Calculated properties

Sn2SeSO10 in C2, no. 5 | HSE06+BSE | Eb^exc of the direct-exciton ground state 0.938 eV | real part of the complex refractive index at 589 nm with excitonic effects 1.819
BaSrTi2O6 in R3m, no. 160 | BEEF-vdW | V/N 13.0 Å^3/atom